Simulation summary

[HSE06 hybrid DFT] cubic BAs (F-43m), interstitial Al, charge +1 (remark: rough, as its electronic state depends on the k-points; the force constants are rough): stretching force constant between Al and B (the 4 nearest B) = 6.9 eV/Å², stretching force constant between Al and As (the 6 nearest As) = 5.8 eV/Å²